Relaxed structures from a DFT study of the aqueous equilibrium [Fe(C2H3O2)(H2O)5]⁺ ⇌ [Fe(C2H3O2)(OH)(H2O)4] + H⁺; ligand, in any protonation state: acetate

They can include metastable forms and fragments. Learned potentials proposed many of the starting structures.

A dissolved species (2 C, 1 Fe, 12 H and 7 O atoms, quintet), relaxed in B3LYP-D4 in a continuum of water:
22
pbc="F F F"
Fe 0.611 -0.841 -0.453
O -0.445 0.861 0.173
C -1.269 1.052 1.128
C -1.711 2.481 1.366
O -1.723 0.13 1.856
H -2.377 2.56 2.234
H -2.232 2.851 0.469
H -0.827 3.12 1.515
O 1.532 -2.435 -1.11
O -0.775 -2.085 0.803
O 1.884 -0.526 1.396
O 1.964 0.59 -1.549
O -0.882 -0.808 -2.2
H -0.603 -1.411 -2.907
H 2.258 -2.25 -1.721
H 2.815 -0.763 1.262
H -1.466 -2.513 0.275
H 2.281 1.329 -1.006
H -1.232 -1.331 1.283
H 1.595 -1.078 2.14
H -0.954 0.059 -2.63
H 1.558 1.008 -2.325

A dissolved species (2 C, 1 Fe, 10 H and 6 O atoms, quintet), relaxed in B3LYP-D4 in a continuum of water:
19
pbc="F F F"
Fe 0.824 -0.437 -0.702
O -0.902 0.398 0.018
C -1.141 1.195 0.993
C -2.582 1.616 1.174
O -0.258 1.627 1.774
H -3.218 0.722 1.264
H -2.913 2.162 0.275
H -2.708 2.254 2.057
O 1.994 0.564 0.939
O -0.531 -1.643 -2.01
O 2.061 -0.059 -2.121
O 1.065 -2.236 0.436
H 1.228 1.061 1.355
H 2.585 1.247 0.585
H -0.098 -2.368 -2.489
H -1.008 -1.143 -2.691
H 2.828 0.472 -1.862
H 0.916 -3.098 0.017
H 1.858 -2.336 0.987

A dissolved species (2 C, 1 Fe, 8 H and 5 O atoms, quintet), relaxed in B3LYP-D4 in a continuum of water:
16
pbc="F F F"
Fe -0.66 0.786 0.307
O -0.752 -1.513 0.253
C 0.503 -1.499 0.397
C 1.305 -2.772 0.409
O 1.106 -0.374 0.505
H 2.126 -2.703 1.136
H 0.669 -3.64 0.627
H 1.753 -2.905 -0.59
O -1.274 0.842 -1.734
O -1.939 1.293 1.621
O 0.49 2.58 -0.132
H -2.135 2.239 1.683
H -0.766 1.379 -2.363
H 0.02 3.327 -0.537
H 1.003 2.962 0.598
H -1.447 -0.002 -2.18

A dissolved species (2 C, 1 Fe, 10 H and 6 O atoms, quintet), relaxed in B3LYP-D4 in a continuum of water:
19
pbc="F F F"
Fe 0.925 -0.392 -0.688
O -0.874 0.38 -0.074
C -1.195 1.183 0.872
C -2.653 1.576 0.948
O -0.376 1.644 1.706
H -3.277 0.67 0.993
H -2.928 2.115 0.027
H -2.855 2.212 1.819
O 1.927 0.541 1.097
O -0.283 -1.495 -2.207
O 2.262 0.093 -1.978
O 1.14 -2.252 0.356
H 1.136 1.059 1.431
H 2.579 1.206 0.824
H -1.224 -1.256 -2.198
H -0.27 -2.463 -2.129
H 2.995 0.616 -1.627
H 1.08 -3.087 -0.136
H 1.891 -2.351 0.963

A dissolved species with 12 outer waters (2 C, 1 Fe, 36 H and 19 O atoms, quintet), relaxed in B3LYP-D4 in a continuum of water:
58
pbc="F F F"
Fe 0.28 -0.102 -0.496
O -0.992 1.378 0.377
C -1.775 1.368 1.38
C -2.658 2.576 1.582
O -1.855 0.392 2.18
H -3.058 2.616 2.603
H -3.501 2.503 0.875
H -2.107 3.497 1.347
O 1.489 -1.493 -1.292
O -0.647 -1.605 0.848
O 1.794 0.397 1.13
O 1.083 1.544 -1.808
O -1.384 -0.233 -2.016
H -1.076 -0.676 -2.847
H 1.915 -1.168 -2.101
H 2.456 -0.331 1.103
H -1.281 -2.195 0.365
H 1.707 2.093 -1.272
H -1.174 -1.017 1.447
H 1.407 0.384 2.048
H -1.59 0.683 -2.277
H 0.308 2.118 -2.021
O 1.19 -2.139 4.554
H 2.075 -2.188 4.946
H 1.27 -2.586 3.67
O 1.248 -3.208 2.06
H 2.06 -2.878 1.615
H 0.532 -2.666 1.651
O 0.628 0.369 3.562
H -0.288 0.307 3.224
H 0.817 -0.513 3.968
O -2.109 5.35 -2.166
H -1.332 5.932 -2.155
H -2.562 5.566 -2.997
O -1.38 2.677 -1.996
H -1.395 2.442 -1.041
H -1.641 3.623 -2.061
O 3.217 -1.905 0.602
H 2.634 -1.81 -0.222
H 4.121 -2.061 0.296
O -2.102 -3.312 -0.675
H -2.27 -4.157 -0.232
H -1.332 -3.482 -1.278
O 1.945 -0.002 -3.889
H 2.43 0.467 -4.585
H 1.69 0.682 -3.224
O 0.094 -3.455 -2.271
H 0.63 -4.259 -2.326
H 0.682 -2.745 -1.841
O 2.674 2.733 0.051
H 2.465 1.915 0.566
H 3.632 2.711 -0.089
O -0.373 -1.507 -4.219
H -0.18 -2.32 -3.701
H 0.475 -1.006 -4.216
O -3.323 0.386 4.496
H -2.807 0.412 3.654
H -2.756 -0.098 5.114

A dissolved species with 12 outer waters (2 C, 1 Fe, 32 H and 17 O atoms, quintet), relaxed in B3LYP-D4 in a continuum of water:
52
pbc="F F F"
Fe 0.472 0.095 -1.258
O 0.47 -2.078 -1.705
C 1.706 -2.151 -1.426
C 2.393 -3.477 -1.286
O 2.346 -1.066 -1.232
H 2.364 -3.752 -0.218
H 1.871 -4.256 -1.857
H 3.445 -3.407 -1.59
O -1.055 0.528 -2.668
O -0.148 0.283 0.56
O 1.424 1.879 -1.914
H 0.174 1.085 1.018
H -1.196 1.501 -2.711
H 0.744 2.563 -2.111
H 2.016 2.243 -1.21
H -1.92 0.115 -2.417
O -2.708 0.867 0.549
H -3.059 0.416 -0.25
H -1.736 0.593 0.564
O -2.044 -2.944 -0.835
H -2.051 -2.958 0.156
H -1.116 -2.757 -1.086
O -0.893 3.26 -2.395
H -1.14 4.007 -2.96
H -1.283 3.437 -1.5
O -2.029 -2.947 1.92
H -1.102 -2.635 2.045
H -2.591 -2.186 2.196
O -3.256 -0.709 -1.699
H -2.879 -1.58 -1.39
H -4.051 -0.918 -2.211
O 0.521 -1.957 1.854
H 1.317 -1.749 2.388
H 0.297 -1.105 1.386
O 0.552 2.843 1.667
H 1.37 2.899 1.129
H -0.177 3.179 1.104
O -1.797 3.411 0.151
H -2.418 4.096 0.439
H -2.258 2.543 0.295
O 2.915 -1.19 3.114
H 3.266 -0.719 2.321
H 2.774 -0.496 3.776
O 2.947 2.574 0.214
H 3.689 3.194 0.163
H 3.336 1.696 0.456
O -3.565 -0.72 2.61
H -3.322 -0.106 1.869
H -4.518 -0.866 2.513
O 3.799 0.019 0.779
H 3.354 -0.477 0.047
H 4.749 -0.12 0.645
